compound & case & theory & remark & result \\
\hline
hydrogen-passivated Si(100)-2×1 surface with a single H on every dimer atom & In atom (in Cl3In; bonded to 3 Cl, and to Si of the surface) of reacted InCl3 (inserted into a surface Si-Si bond), coverage 0.85 per nm² & HSE06 ΔSCF on r2SCAN+rVV10 geometries & not checked against measurements; other products may be lower & In 3d5/2 core-level shift with respect to In bound to 3 Cl atoms in gaseous InCl3 -3.69 eV \\
clean (110) surface of InP & surface In atom (bonded to 3 P, and to O of the adsorbate; 0.5 Å below the adsorbate-free surface's top heavy atom) beside intact adsorbed acetylacetone (enol), coverage 0.68 per nm² & r2SCAN ΔSCF on r2SCAN+rVV10 geometries & its lab check passed, but had no case like this & In 3d5/2 relative binding energy (substrate line set to zero) 0.16 eV; In 3d5/2 initial-state shift vs. the substrate line -0.10 eV; final-state (screening) contribution to the In 3d5/2 binding energy shift from the substrate line 0.26 eV \\